DFT results

r²SCAN predicts that Hg<sub>2</sub>S<sub>5</sub>Se<sub>2</sub>Zn<sub>5</sub> (R3m) has a hole mass (harmonic mean over directions) of 0.417 m_e.

GGA-PBEsol gives pyrite N<sub>2</sub>Pt a hole mass (harmonic mean over directions) of 0.276 m_e.

WC gives BaBiBrCa (R-3m) (-4.5% [1-100] uniaxial strain, lateral dimensions fixed) a hole mass (harmonic mean over directions) of 1.080 m_e.

mBJ gives AsIrTe (Pca2<sub>1</sub>) (-0.75% [010] uniaxial strain) a hole mass (harmonic mean over directions) of 0.353 m_e.